DFT results

| crystal | case | functional | remark | result |
|---|---|---|---|---|
| hydroxylated m-HfO2(-111) (2.3 terminal OH nm⁻², 2.3 bridging OH nm⁻²) | reaction O-H* + SnBr4 → O-SnBr3* + HBr (first ligand exchange), cell area 1.31 nm² | r2SCAN+rVV10 | - | length of the new Sn-O bond in the product 2.08 Å |
| amorphous SnO2 | reaction Sn-O + H2O → Sn-OH + H-O of one molecule with one Sn-O bond, at one 1.93 Å bond picked for a low transition state, with the attacked Sn bonded to 5 O, and the leaving O to 2 Sn at an angle of 128° to the bond | PBE0-D3(BJ) on r2SCAN+rVV10 geometries | a learned potential made the glass | calculated gap of the cell at Γ (before the molecule comes) 3.02 eV; calculated gap of the cell at Γ (with the molecule beside it, before it reacts) 3.11 eV |